Calculated properties

Task: estimate the r2SCAN+rVV10 result for Cs2TlBi [P21/m].
Answer: electric field gradient (EFG) V<sub>zz</sub> at thallium nuclei 68.4 ×10²¹ V/m², η<sub>Q</sub>(Tl) 0.24, electric field gradient (EFG) V<sub>zz</sub> at bismuth nuclei 20.3 ×10²¹ V/m², η<sub>Q</sub>(Bi) 0.46, Bi quadrupolar coupling magnitude 208 MHz and max. NQR freq. (Bi) 34.0 MHz

Q: What does DFT (r2SCAN) give for Pd<sub>6</sub>Zn<sub>2</sub>Bi [C2/m]?
A: The electric field gradient (EFG) V<sub>zz</sub> at zinc nuclei is 4.34 ×10²¹ V/m², the η<sub>Q</sub>(Zn) is 0.52, the Zn quadrupolar coupling magnitude is 12.8 MHz, the max. NQR freq. (Zn) is 3.67 MHz, the electric field gradient (EFG) V<sub>zz</sub> at bismuth nuclei is -25.4 ×10²¹ V/m² and the η<sub>Q</sub>(Bi) is 0.95.

Q: What does DFT (r2SCAN) give for VCu<sub>2</sub> [P6/mmm]?
A: The electric field gradient (EFG) V<sub>zz</sub> at vanadium nuclei is -2.42 ×10²¹ V/m², the η<sub>Q</sub>(V) is 0.00, the V quadrupolar coupling magnitude is 3.05 MHz, the max. NQR freq. (V) is 0.653 MHz, the electric field gradient (EFG) V<sub>zz</sub> at copper nuclei is 1.64 ×10²¹ V/m² and the η<sub>Q</sub>(Cu) is 0.00.

Q: What does DFT (r2SCAN) give for TaNi<sub>4</sub>Zn<sub>5</sub> [P4/mmm]?
A: The electric field gradient (EFG) V<sub>zz</sub> at tantalum nuclei is 19.9 ×10²¹ V/m², the η<sub>Q</sub>(Ta) is 0.00, the Ta quadrupolar coupling magnitude is 1527 MHz and the max. NQR freq. (Ta) is 327 MHz.